Simulation summary

Q: What does LAK on r2SCAN geometries give for an O atom (bonded to 2 In and 1 Ga; 2.71 Å from the defect) at an O vacancy (charge 0; the missing O was bonded to 2 In and 1 Ga; nearest metals In at 1.5 Å, Ga at 1.9 Å, Zn at 3.0 Å, In at 3.1 Å and Ga at 3.4 Å) in underdense amorphous InGaZnO4 of density 4.75 g/cm³ (remark: such values missed their lab check; a learned potential made the glass; includes a lasting rearrangement of the glass)?
A: The ¹⁷O quadrupolar coupling constant C_Q is 3.42 MHz.